HSE06 gives Sn on Si's site next to a vacancy of O in α-quartz SiO2 in P3221 (charge -1, spin 1/2, about C1 symmetry, nucleus: O with 2 Si at 1.60 to 1.64 Å, 3.5 Å from the atom with the most spin) a principal component of A(¹⁷O) with the smallest absolute value of -30.1 MHz, a principal component of A(¹⁷O) with the second-largest magnitude of -30.4 MHz, a ¹⁷O principal hyperfine coupling constant (largest in magnitude) of -36.7 MHz and a core correction A1c to the ¹⁷O Fermi-contact hyperfine coupling of 0.68 MHz.
HSE06 gives V(O)-Sn(Hf) in monoclinic HfO2 in P2_1/c (charge +1, spin 1/2, on the O site with 3 Hf at a mean 2.08 Å, about C1 symmetry, nucleus: O with 3 Hf at 2.12 to 2.23 Å and 1 Sn at 2.27 Å, 2.27 Å from the atom with the most spin) (remark: this charge is never the stable one) a principal component of A(¹⁷O) with the smallest absolute value of -31.3 MHz, a principal component of A(¹⁷O) with the second-largest magnitude of -31.6 MHz, a ¹⁷O principal hyperfine coupling constant (largest in magnitude) of -52.2 MHz and a core correction A1c to the ¹⁷O Fermi-contact hyperfine coupling of 5.11 MHz.
HSE06 gives Si on Al's site next to a vacancy of O in alpha-Al2O3 in R-3c (charge -2, spin 1/2, about C1 symmetry, nucleus: O with 3 Al at 1.78 to 1.85 Å, 2.37 Å from the atom with the most spin) a principal component of A(¹⁷O) with the smallest absolute value of -71.4 MHz, a principal component of A(¹⁷O) with the second-largest magnitude of -71.5 MHz, a ¹⁷O principal hyperfine coupling constant (largest in magnitude) of -104 MHz and a core correction A1c to the ¹⁷O Fermi-contact hyperfine coupling of 7.53 MHz.